[DFT-PBEsol] SiC [P3m1]: energy relative to the P63mc phase = 1.02 meV atom⁻¹